Simulation summary

formula  space group  functional  ΔEf [eV per atom]
BaGaSn  P3m1  r²SCAN  -0.66